| Compound | Space group | Method | Colour parameter L* | CIELAB a* | CIELAB yellow-blue coordinate b* | C* |
|---|---|---|---|---|---|---|
| Sc-Ir-Au compound Sc3Ir2Au | P4/mmm | r2SCAN | 74 | 6 | 17 | 18 |
| lanthanum cobalt silicide (LaCo3Si2) | Imma | r2SCAN | 75 | 2 | 5 | 5 |
| Ca-Rh-Cu compound Ca4RhCu3 | Pmm2 | r2SCAN | 80 | -2 | 7 | 8 |
| La2Ni3ZnGa4 | P-4m2 | r2SCAN | 78 | 5 | 6 | 8 |
| Sc-Rh-Al compound Sc6RhAl5 | Cmmm | r2SCAN | 79 | 0.00 | 4 | 4 |
| Ba-Al compound BaAl3 | Pmma | r2SCAN | 83 | -1 | -1 | 1 |
| Sr-Mg-Ag compound Sr2Mg3Ag2 | C2/m | r2SCAN | 87 | 0.00 | 2 | 2 |
| SrAg2Si2 | P4/nmm | r2SCAN | 79 | 1 | 27 | 27 |
| Ti-Pt-Ag-Al compound Ti2PtAgAl2 | P-6m2 | r2SCAN | 77 | 0.00 | 7 | 7 |
| barium bismuth oxide (BaBiO3) | Pm-3m | r2SCAN | 25 | -5 | -26 | 27 |
| CoZn7 | Fm-3m | r2SCAN | 86 | -2 | 3 | 4 |
| InBi | P63/m | r2SCAN+rVV10 | 90 | -1 | 0.00 | 1 |